Calculated properties

Crystal; Space group; System; Functional; Remark; Result
Ni9Zn2Sb; P4/mmm, #123; neutral vacancy on the Sb sublattice (V_Sb), 48-atom host supercell, chemical potentials taken from the elemental phases; SOGGA; doubtful: it includes the strain energy of another functional's geometry; E_form 3.6 eV
FrK2H3; P-3m1, #164; (11-20) surface, 8.3 Å thick layer; HSE03; -; ionisation energy 3.7 eV
NbPd12Sn3; P4/mmm, #123; neutral Sn-on-Pd antisite (Sn_Pd) (site 2 of 5), 32-atom host supercell, chemical potentials taken from the elemental phases; MACE-MPA-0 (machine-learned potential); -; E_form 1.5 eV
TiNb7; I4/mmm, #139; Zr substituting for Nb (Zr_Nb) (site 1 of 3), 1/28 substitution; PET-MAD-S 1.6 (machine-learned potential); -; substitutional energy 0.4 eV
La2AgCu; P4/mmm, #123; -; DFT-PBEsol; without LO-TO splitting; highest-frequency Γ mode without LO–TO splitting 118 cm-1
CsCl-type RhIn; Pm-3m, #221; Cd substituting for Rh (Cd_Rh), 1/16 substitution; DFT-r2SCAN; -; substitutional energy 2.1 eV
Sr2CuGaO3S; P4/nmm, #129; (100) surface, 5.8 Å thick layer; DFT-HSE06; -; CBM depth below vacuum 2.8 eV
UNi4Zn; F-43m, #216; Lu substituting for U (Lu_U), 1/4 substitution; DFT-PBEsol; -; electronic DOS in a window of about ±0.4 eV centered on the Fermi energy 1.043 states/eV per atom
CuAl2O4; Fd-3m; -; M06-SX; -; maximum site-projected spin moment 0.854 μ_B
B2 NiMn; Pm-3m; -; revTPSS; -; "electronic DOS in a window of about ±0.4 eV centered on the Fermi energy 0.646 states/eV per atom; spin polarization near the Fermi level -47.93 %; maximum site-projected spin moment 3.645 μ_B"
ZnGa2GeO6; P-3m1, #164; neutral Ge-on-Ga antisite (Ge_Ga), 40-atom simulation cell; DFT (LDA); -; "theoretical largest eigenvalue gap in the neighborhood of the Fermi level 0.202 eV; theoretical occupied-unoccupied gap 0.000 eV"
Al8As3PSb4; C2, #5; -; SevenNet-0 (machine-learned potential); -; "polycrystalline shear modulus in the Voigt-Reuss-Hill approximation 23.87 GPa; Young's modulus E in the Hill approximation 63.44 GPa; frequency of the highest optical mode at Γ in the computed cell 354.6 cm-1; enthalpy of mixing ΔH_mix from the I-42d end members Al2AsSb and Al2PSb 2.136 meV per atom; Poisson's ratio (Voigt–Reuss–Hill average) 0.329; calculated Vickers hardness (empirical relation) 3.605 GPa"
Ti2GaC; R-3m; neutral C interstitial, 64-atom cell; r2SCAN+SOC; -; electronic DOS in a window of about ±0.4 eV centered on the Fermi energy 0.371 states/eV per atom
BiAlO3; Pcca, #54; (001) surface, 19.6 Å thick layer; HISS+SOC; -; ionisation energy 6.8 eV
In5Ga2P4As3; Cm, #8; Cd substituting for In (Cd_In) (site 5 of 5), 1/10 substitution; DFT-r2SCAN; -; "cell parameter a 18.18 Å; unit-cell edge length b 4.101 Å; unit-cell parameter c 10.18 Å; mean dopant–neighbour distance over the 4 closest atoms 2.580 Å; change in cell volume per atom -0.257 %"
VCr2Mn3; P4/mmm, #123; neutral vacancy on the Mn sublattice (v_Mn) (next to 4 Cr and 4 V), 24-atom host supercell, chemical potentials taken from the elemental phases; DFT-HSE06; doubtful: it includes the strain energy of another functional's geometry; E_form 1.0 eV